First-principles data

At the HSE06+D3(BJ) level, Sn_Bi in monoclinic BiTeO3I in P21/c, monoclinic (1 in 4) (remark: doubtful: it includes the strain energy of another functional's geometry) shows a substitutional energy of 0.7 eV.
According to r2SCAN+rVV10, Cd_Ge in cubic magnesium orthogermanate (Mg2GeO4) in Fd-3m, cubic (1 in 8) has a substitutional energy of 6.9 eV.
According to PET-OMat-S (machine-learned potential), Re at the Sn position in zeta′-Au₅Sn (1 in every 4 substituted) has a substitutional energy of 2.8 eV.
According to r2SCAN+rVV10, As_Ge in tetragonal MnGaGe in P4/nmm, tetragonal (1 in 8) (remark: doubtful: it includes the strain energy of another functional's geometry) has a substitutional energy of -0.2 eV.
According to AM05, Al_Pt (site 1 of 3) in rhombohedral Zr3Pt4 in R-3, rhombohedral (1 in 16) (remark: doubtful: it includes the strain energy of another functional's geometry) has a substitutional energy of 1.3 eV.
At the r2SCAN+SOC level, In_Si in orthorhombic Sc4Ga3Si in Pmm2, orthorhombic (1 in 4) (remark: doubtful: it includes the strain energy of another functional's geometry) shows a substitutional energy of 1.1 eV.
At the DFT (PBEsol) level, Os_Ru in tetragonal RuSn2 in I4/mcm, tetragonal (1 in 8) shows a substitutional energy of 0.9 eV.
According to DFT (r2SCAN), Ni_Ir in rhombohedral BaIr2RhGa4 in R-3m, rhombohedral (1 in 8) has a substitutional energy of 0.5 eV.